DFT results

clean (2 × 1) Si(001) surface, band of the antisymmetric Si-Cl stretch of Cl bonded to Si (one mode per cell) at the reacting site after the step SiH2Cl2(g) → SiHCl2* + H* (at the two atoms of one dimer (bare Si and bare C)), 2.4 nm² surface cell by rev-vdW-DF2 (remark: the product may have lower forms) -> harmonic vibrational wavenumber ν̃ 533 cm^-1
amorphous SiO2 with 4.1 OH/nm², band of the symmetric N-C stretch of CH3 bonded to N (mixed with the rock of CH3 bonded to N; one mode per cell) at the reacting site after the step O-H* + O-Hf(C5H5)(NMe2)2* → (O)2Hf(C5H5)(NMe2)* + HNMe2 (earlier: HfCp(NMe2)3 binds at O-H and loses NMe2 as HNMe2), 1.5 nm² surface cell by GGA-PBEsol (remark: such values missed their lab check in r2SCAN+rVV10; one small patch, and a learned potential made the glass; the product may have lower forms) -> harmonic vibrational wavenumber ν̃ 923 cm^-1
baddeleyite-type hafnium(IV) oxide, complex formed by a Si atom occupying a Hf lattice site and an Y atom occupying a Hf lattice site, charge -1, C1 symmetry, local vibrational mode: the highest of 3, mainly a stretch of O-Si by HSE06 at r2SCAN's lattice (remark: its lab check passed, but had no case like this; the structure may be metastable in r2SCAN) -> ω_harm 939 cm^-1